First-principles data

* KBiS2 (R-3m), P2/m order with 50% unlike pairs: revPBE ΔE vs. R-3m order 0.000 meV atom⁻¹
* HfTiSi2O8 (I-4m2): GGA-PBEsol D_calc 5.538 g/cm^3, mean nearest-neighbour (NN) spacing 1.699 Å, lattice parameter along the a axis 6.451 Å, lattice parameter c 5.915 Å, mean distance between the titanium site and the 8 closest atoms 2.114 Å